Calculated properties

Cr2O3F (Imma) by r2SCAN → spin stiffness D 153 meV Å², exchange stiffness coefficient 5.1 pJ/m
Ba2GaIrO6 (Fm-3m) by r2SCAN → spin stiffness D 166 meV Å², exchange stiffness coefficient 1.0 pJ/m
A15 Nb₃Au by r2SCAN → spin stiffness D 439 meV Å², exchange stiffness coefficient 1.7 pJ/m
Ba₂MnReO₆ (Fm3̄m, No. 225) by r2SCAN → spin stiffness D 277 meV Å², exchange stiffness coefficient 3.2 pJ/m
Cs3Ag2ScF9 (P-3m1) by r2SCAN → spin stiffness D 308 meV Å², exchange stiffness coefficient 0.46 pJ/m
Y₂Co₃Si (R3̄m, No. 166) by r2SCAN → spin stiffness D 939 meV Å², exchange stiffness coefficient 11 pJ/m
Ba₂ScRhO₆ (Fm3̄m, No. 225) by r2SCAN → spin stiffness D 383 meV Å², exchange stiffness coefficient 2.3 pJ/m
ZrCo₂Pt (P4/mmm, No. 123) by r2SCAN → spin stiffness D 251 meV Å², exchange stiffness coefficient 3.2 pJ/m